At the r2SCAN+rVV10 level, a 6-atom Mn cluster on hydroxylated monoclinic HfO2(-111), with 2.3 terminal OH and 2.3 bridging OH per nm² (remark: this method missed its lab check; reactions weren't searched for, so a lower one may exist) shows an energy of the surface-bond-breaking configuration relative to the lowest-energy intact configuration of -0.85 eV.
According to DFT (PBEsol), a 6-atom Ru cluster on θ-TaN(0001) with a full layer of NH in the sites of the next N (remark: an idealized termination; the same calculation in r2SCAN+rVV10 missed its lab check; reactions weren't searched for, so a lower one may exist) has an energy of the surface-bond-breaking configuration relative to the lowest-energy intact configuration of -2.51 eV.